Q: What does TASK give for H_i near the a-HfO<sub>2</sub>/a-InGa<sub>3</sub>Zn<sub>2</sub>O<sub>8</sub> interface (3.3 Å into the amorphous InGa3Zn2O8 from interface 2, bonded to 1 O at charge +1, bonded to 1 O at charge -1) (remark: one site in one model; one charge is only metastable; the glass itself may hold the carrier; includes a wider rearrangement of the stack; the H stays a proton, with its electrons on the stack's own atoms; not converged with the cell's size; its depth differs with its charge; the same calculation in HSE06 missed its lab check)?
A: The E<sub>t</sub> − E<sub>v</sub> (+1/-1), a-InGa<sub>3</sub>Zn<sub>2</sub>O<sub>8</sub> is 3.13 eV.